{"formula": "CH₂C(C)C(C)CH₂O on O-precovered Ru(0001) (11.8 O/nm²)", "case": "cell cross-section 1.02 nm^2", "xc": "rev-vdW-DF2", "shortest bond from adsorbate C to surface Ru [Å]": 1.96, "shortest bond from adsorbate O to surface Ru [Å]": 2.10, "longest C-C bond length within the adsorbate [Å]": 1.50, "C-O bond length within the adsorbate [Å]": 1.44}